Simulation summary

metathesis reaction WO$_2$Cl$_2$ + SiH$_2$I$_2$ → WO$_2$ClI + SiH$_2$ClI in the gas phase by ωB97M-V//ωB97X-D3(BJ) (remark: not checked against measurements) => enthalpy of reaction at 298 K -8.5 kJ/mol, ΔG$_r$ at 1 bar and 100 °C -12.8 kJ/mol, ΔG$_r$ at 1 bar and 200 °C -14.0 kJ/mol, ΔG$_r$ at 1 bar and 300 °C -15.1 kJ/mol, ΔG$_r$ at 1 bar and 400 °C -16.2 kJ/mol
metathesis reaction Ti(CH$_3$)$_3$F + Al(CH$_3$)$_3$ → Ti(CH$_3$)$_4$ + Al(CH$_3$)$_2$F in the gas phase by collision-limit rate theory on r²SCAN-D4//ωB97X-D3(BJ) (remark: not checked against measurements; no saddle was found, and the real rate may be far lower) => upper limit to log₁₀ k at 100 °C (high-pressure limit, k in cm³ molecule⁻¹ s⁻¹) -14.1, upper limit to log₁₀ k at 200 °C (high-pressure limit, k in cm³ molecule⁻¹ s⁻¹) -13.0, upper limit to log₁₀ k at 300 °C (high-pressure limit, k in cm³ molecule⁻¹ s⁻¹) -12.3, upper limit to log₁₀ k at 400 °C (high-pressure limit, k in cm³ molecule⁻¹ s⁻¹) -11.8
diamond cubic Si (Fd-3m), Mo on Si's site, charge -1, 1 unpaired electron, no free-carrier scattering, 1e20 defects/cm³ by HSE06 (partly with r²SCAN force constants) + T-matrix and Boltzmann transport (remark: the same calculation in r2SCAN missed its lab check on dopants that give free carriers; leaves out scattering by the defect's spin or reorientation; from a small supercell, whose images affect the defect strongly; the force constants are rough) => phonon thermal conductivity degradation (T = 300 K) 56 %, thermal resistivity increment ΔW (300 K) 7.3 m K/kW
dissociation of adsorbed CHCCHCHCHC into adsorbed CHCHCHC and CHC on Ni/Si-terminated NiSi(010) (lattice parameters b < a < c) by RPBE//rev-vdW-DF2 (remark: not checked against measurements; the surface itself rearranges) => reaction energy with each species adsorbed separately 0.62 eV
quartz (O$_2$Si) (P3$_2$21), C substitutional on Si complexed with a C substitutional on Si, most favourable atomic arrangement for each defect charge by hybrid DFT (HSE06) (remark: the supercell may bias an open shell's anisotropy; not checked against measurements) => strain derivative of the defect formation energy, dE_f/dε, for biaxial tension in the (001) plane, q = +1, E$_F$ at the VBM 129 meV/%, rate of change of the formation energy with uniaxial-stress tensile strain along [100], q = +1, Fermi energy at the valence band edge, lowest value over orientations 16 meV/%, maximum strain derivative of the defect formation energy over orientations, uniaxial tension along [100], charge state +1, Fermi level at the VBM 95 meV/%
c-BN, S substitutional on N complexed with a H interstitial defect, charge +1, spin 1/2, about Cs symmetry, nucleus: S with 4 B at 1.72 to 1.80 Å, part of the defect, 1.72 Å from the atom with the most spin by DD-PBE0 on HSE06 geometries (remark: this charge is never the stable one; the isotropic part lacks core polarization) => isotropic hyperfine parameter a for ³³S -14.6 MHz, uniaxial hyperfine constant (A∥ − a)/2 of sulfur-33 -1.23 MHz
Cl_O in a-Ga$_2$O$_3$, site: O, original coordination: 4 Ga (1.86, 1.94, 2.05, 2.08 Å) by hybrid DFT (HSE06) (remark: a learned potential made the glass; not checked against measurements; one site in one model; includes a lasting rearrangement of the glass; a lower form of another sort isn't counted) => Fermi level, counted upwards from the conduction band minimum, at which the ion takes two electrons and parts into a neutral O vacancy and a distant ion (charge +1) -0.46 eV
wet-etch step in which aqueous H$_2$O$_2$ breaks the In-O bond of the In$_2$O$_3$ cluster model InCl$_2$(H$_2$O)-OIn(OH)$_2$(H$_2$O) while keeping its own O-O bond, 1 M etchant, 3 more waters treated explicitly, bond from the metal to the incoming group forms first by r²SCAN-D4/SMD//B3LYP-D4 (remark: this method missed its lab check; the change with temperature is unreliable; the metal has fewer neighbors than in many solids, so may react far more easily than its film; the metal may hold too few waters; ωB97M-V's barriers on metals are below measured ones; forms with a further bridge, which can be much lower, were left out) => base-10 logarithm of the per-bond Eyring rate in s⁻¹ at 80 °C and an etchant concentration of 1 mol L⁻¹ 7.7
transition state of the gas-phase reaction CoCp2 + Si(OH)3(Si(OH)3) → Co(Si(OH)3)Cp + Si(OH)3(cyclo[CHCHCHCHCH]), doublet path, step 2 of 2; second reactant: a molecular model of an oxygen vacancy, which is an Si-Si bond; surface modeled: silica by ωB97X-D3(BJ) (remark: another of the model's groups binds in the highest saddle, which may lie too low) => Si–C separation for the bond created by the reaction 1.95 Å, Mayer bond order (MBO) of the Si–C bond created during the reaction 0.79
HfN (Fm$\bar{3}$m), vacancy-mediated migration of Cd, N-site substitutional–vacancy pair, vacancy also on the N site by DFT (r2SCAN) => Bader charge on Cd in the most stable configuration -1.43 e, μ(Cd) in the lowest-energy state 0 μB, ground-state relaxation volume 18.1 Å^3, closest Cd-Hf contact in the lowest-energy structure 2.50 Å, closest Cd-N contact in the lowest-energy structure 3.22 Å
silicon in fcc copper at the (111)/($\bar{1}$$\bar{1}$5)[1$\bar{1}$0] asymmetric tilt boundary (Σ = 9), areal solute density 1/1.00 nm⁻² by RPBE (remark: only its sign in r2SCAN was checked against measurements) => Rice-Wang strengthening energy per solute atom (positive = strengthening, negative = embrittling), solute in its most stable site on either fracture surface -0.09 eV
H interstitial in a TiN(001)/amorphous HfO$_2$/TiN(001) stack, 6.5 Å from the outer electrode plane, interface 1, amorphous HfO$_2$ region, 8.6×10¹³ per cm² by LAK (remark: one site in one model) => defect charge q for the Fermi level at that of the electrode -1 e, electron transfer to the electrode from the defect (QTAIM/Bader), number of electrons -0.45, Q$_{Bader}$(H) -0.61 e